Sc2ZrAu2 in P4/mbm
functional: r2SCAN meta-GGA
unscreened Drude plasma frequency ħω_p: 2.36 eV
minimum unscreened ħω_p over polarizations: 2.28 eV
lowest plasmon frequency: 13.20 eV
plasmonic FOM (−Re ε/Im ε) at 633 nm: 0.37
fraction of incident sunlight absorbed by an opaque specimen: 39 %
visible light transmission (VLT) through a 10 nm film: 31 %

Nb$_5$Hf in No. 65
functional: r2SCAN meta-GGA
Bader partial charge averaged over Hf sites: 0.71 e
Bader partial charge averaged over Nb sites: -0.14 e

CoY$_7$Cl$_{12}$ in No. 148
functional: r2SCAN+rVV10
magnetic moment: 0.0 μB/atom

Au2GeP2 in C2/m
functional: r2SCAN meta-GGA
⟨V$_{Bader}$⟩(Au): 22.1 Å3
⟨V$_{Bader}$⟩(Ge): 17.3 Å3
⟨V$_{Bader}$⟩(P): 17.8 Å3

SnCrEu$_2$O$_6$ in No. 225
functional: HSE06 hybrid DFT
calculated electronic band gap: 0.0 eV

VMnMg$_2$O$_6$ in No. 1
functional: r2SCAN+U
ΔE$_f$: -2.5 eV per atom

Ag$_3$SbF$_{12}$ in No. 2
functional: r2SCAN meta-GGA
stiffness matrix element C$_{24}$: 4.3 GPa
stiffness matrix element C$_{25}$: -2.9 GPa
stiffness matrix element C$_{26}$: -4.3 GPa
stiffness matrix element C$_{34}$: 10.5 GPa
stiffness matrix element C$_{35}$: 10.8 GPa
stiffness matrix element C$_{36}$: 1.8 GPa

dirubidium trisulfide in No. 36
functional: r2SCAN+rVV10
hull distance: 0.0 meV atom⁻¹
cohesive energy E$_c$: 3.15 eV per atom
ρ$_{calc}$: 3.01 g/cm³
measured: density 2.68 g/cm³

IrRh$_3$Ca$_2$Ge$_4$ in No. 115
functional: r2SCAN meta-GGA
dip position in the reflection spectrum: 440 nm
reflectance at the dip minimum: 39 %

NbRhIrZn in I-4m2
functional: r2SCAN meta-GGA
color coordinate L*: 78
color coordinate a*: 0.00
b*: -1
C*: 1

PtRhFe$_2$ in No. 65
functional: r2SCAN meta-GGA
⟨V$_{Bader}$⟩(Fe): 10.0 Å3
⟨V$_{Bader}$⟩(Rh): 16.1 Å3
⟨V$_{Bader}$⟩(Pt): 18.0 Å3

ordered LaSn$_{0.25}$Si$_{0.75}$ in No. 8
functional: r2SCAN meta-GGA
volume scaling exponent of the magnetic moment: 2.83
modulus of hydrostatic compression: 63.5 GPa

Ba$_3$TlI$_2$ in No. 71
functional: r2SCAN+rVV10
calculated electronic band gap: 0.0 eV

AlIr$_2$TaSr in No. 119
functional: r2SCAN meta-GGA
mean atomic volume: 20 A^3/atom

YFeGe2O7 in C2/m
functional: r2SCAN+U
m$_h$* along b: 6.4 m0
hole mass along the a-axis: 14 m0
m$_h$* (⊥ ab plane): 36 m0

SrInBi in P3m1
functional: r2SCAN+rVV10
electron occupation of the 5s subshell per indium atom: 1.5
mean energy of the filled indium 5s states measured from the valence band edge: -5.31 eV
electron occupation of the 5p subshell per indium atom: 2.1
mean energy of the filled indium 5p states measured from the valence band edge: -2.70 eV
electron occupation of the 6s subshell per bismuth atom: 1.7
mean energy of the filled bismuth 6s states measured from the valence band edge: -11.31 eV